Formula; System; Method; Remark; Length of the newly formed Br-Al bond in the product [angstrom]
(0001) surface of fluorinated α-Al2O3, 10.2 F atoms/nm²; ligand transfer F* + HBr → Br* + HF, which hands Br to a top Al atom (originally bonded to 2 O and 2 F), lateral cell area of 1.37 nm²; r²SCAN+rVV10; the starting site has a lower form; 2.21